First-principles data

1. In3Al3PN5 in P3m1: r2SCAN ρ 5.120 g/cm³, ⟨dNN⟩ 2.024 Å, unit cell dimension a 3.379 Å, c-axis lattice parameter 17.27 Å, average distance from the N site to its 4 nearest neighbors 2.057 Å